Within harmonic transition-state theory on RPBE//rev-vdW-DF2, the reaction Rh(CH2CHCHCH2)(Cp)* → Rh(cyclo[CCHCHCHCH])(CH2CHCHCH2)* + H* on Rh(111) precovered with 7.6 CO per nm² (lateral cell area: 1.57 nm²) (remark: an adsorbate's ring lies on the surface, and has nearly left its metal; the barrier may be too low, as DFT didn't follow the whole path; may be too fast, as any rise to the separated fragments isn't counted; the reactant is unbound in this method, so this means little) is found to have a log10 of the forward rate constant in s⁻¹ at 200 °C of 5.8, a log10 of the forward rate constant in s⁻¹ at 300 °C of 7.1 and a log10 of the forward rate constant in s⁻¹ at 400 °C of 8.0.